First-principles data

CdSn2As2 (R-3m) | DFT (LDA) (remark: without LO-TO splitting) | highest phonon wavenumber at q = 0 (without LO–TO splitting): 180 cm⁻¹
ordered AlP0.5Sb0.5 (P-4m2), +2% biaxial strain in the (110) plane | DFT (PBEsol) | volume per atom: 24.9 Å3/atom
WAu5 (R32) | EAM (force field) | G_H: 29.69 GPa | VRH Young's modulus: 84.04 GPa | stiffness matrix element C11: 207.1 GPa | stiffness matrix element C12: 153.6 GPa | stiffness matrix element C13: 130.7 GPa | stiffness matrix element C33: 241.9 GPa
Pb3SnSe4 (R-3m) | GFN1-xTB (tight binding) | volume per atom: 25.0 Å3/atom
Si2N2O (Cmc2_1) | DD-r2SCANH | calculated band gap: 8.01 eV
ScAlO3 (R3c) | vdW-DF3-opt2 | hole effective mass (harmonic mean over directions): 1.117 m₀ | G_H: 101.8 GPa | VRH Young's modulus: 258.4 GPa | stiffness matrix element C11: 377.2 GPa | stiffness matrix element C12: 173.5 GPa | stiffness matrix element C13: 97.40 GPa; vs observed: ScAlO3 (perovskite, Pnma): shear modulus = 140 GPa (isotropic aggregate)
RbFeF6 (R-3m), on the lattice of RbRuF6 | DFT (PBEsol) (remark: without LO-TO splitting) | highest phonon wavenumber at q = 0 (without LO–TO splitting): 664 cm⁻¹
NbRh (P4/mmm), +1.6% biaxial strain in the (100) plane, other dimensions held | SevenNet-l3i5 (machine-learned potential) | lowest Γ-point phonon frequency excluding acoustic modes (imaginary reported as negative): 60.00 cm⁻¹